Calculated properties

With the study of a defect (r2SCAN+rVV10, against HSE06's band edges), we obtain for the point defect Cᵢ in strontium palladium arsenide (Sr₃PdAs₂) (Pnma) a defect's formation energy in mid-gap, under the growth that favours it of 2.88 eV and an interstitial's formation energy in mid-gap, from its element of 2.88 eV. Calculations on the point defect Fᵢ in zirconium tin oxide (ZrSnO₄) (Cmmm) with the study of a defect (r2SCAN, against HSE06's band edges) yield a defect's formation energy in mid-gap, under the growth that favours it of 2.68 eV and a mid-gap cost of interstitial F from its element of -0.12 eV. Calculations on the point defect Cᵢ in tetraindium tritelluride (Pnnm) with the study of a defect (r2SCAN+rVV10, against HSE06's band edges) yield a defect's formation energy in mid-gap, under the growth that favours it of 3.92 eV and an interstitial's formation energy in mid-gap, from its element of 3.92 eV. With the study of a defect (r2SCAN, against HSE06's band edges, with one trapped carrier's self-interaction removed), we obtain for the point defect Sc_{Ti} in strontium titanium oxide (Sr₄Ti₃O₁₀) (I4/mmm) a defect's formation energy in mid-gap, under the growth that favours it of 0.10 eV. Calculations on Ti on Ga's site in wurtzite GaN (P63mc) with the study of a defect (r2SCAN, against HSE06's band edges, with one trapped carrier's self-interaction removed) yield a defect's formation energy in mid-gap, under the growth that favours it of 0.47 eV. With the study of a defect (r2SCAN+rVV10, against HSE06's band edges, with one trapped carrier's self-interaction removed), we obtain for the point defect Fᵢ in intermetallic RbNa₂Bi (Pmmn) a defect's formation energy in mid-gap, under the growth that favours it of 0.81 eV and an interstitial's formation energy in mid-gap, from its element of -4.63 eV. Calculations on interstitial Al in monoclinic HfO2 (P21/c) with the study of a defect (r2SCAN, against HSE06's band edges) yield a defect's formation energy in mid-gap, under the growth that favours it of 0.09 eV and an interstitial's formation energy in mid-gap, from its element of -0.26 eV. Calculations on the point defect Cdᵢ in SSc₂Se₂ (C2/m) with the study of a defect (r2SCAN, against HSE06's band edges) yield a defect's formation energy in mid-gap, under the growth that favours it of -0.22 eV and an interstitial's formation energy in mid-gap, from its element of -0.24 eV.